Computed values

We ran DD-PBE0 on HSE06 geometries on substitutional Fe on the In site in cubic In₂O₃ (charge 0, spin 5/2, on the In site with 6 O at a mean 2.19 Å, about C2 symmetry, nucleus: In with 6 O at 2.13 to 2.24 Å, 3.82 Å from the atom with the most spin, mean of 2 alike) (remark: the isotropic part lacks core polarization) and found that its ¹¹⁵In isotropic hyperfine constant is 2.09 MHz and its ¹¹⁵In anisotropic HF coupling A_aniso (A∥ = A_iso + 2A_aniso) is 0.67 MHz.

We ran r2SCAN on HSE06 geometries on Al on Ga's site next to a vacancy of Zn in InGaZnO4 (P2/m) (Ga and Zn ordered in rows, charge -1, spin 1/2, about C1 symmetry, nucleus: In with 6 O at 2.10 to 2.26 Å, 4.64 Å from the atom with the most spin) (remark: this charge is never the stable one; the isotropic part lacks core polarization) and found that its ¹¹⁵In isotropic hyperfine constant is -36.6 MHz and its ¹¹⁵In anisotropic HF coupling A_aniso (A∥ = A_iso + 2A_aniso) is 0.94 MHz.